With r2SCAN on HSE06 geometries, we obtain for the v<sub>O</sub>-N<sub>O</sub> associate in monoclinic Ga<sub>2</sub>O<sub>3</sub> (charge 0, spin 1/2, on the O site with 3 Ga at a mean 1.91 Å and the O site with 4 Ga at a mean 2.01 Å, about Cs symmetry, nucleus: N with 4 Ga at 1.91 to 1.98 Å, part of the defect, 4.16 Å from the atom with the most spin) (remark: this charge is never the stable one) a ¹⁴N NQCC of 1.36 MHz and a ∫(ρ↑ − ρ↓) dV over the atom's Voronoi cell of 0.031 electrons.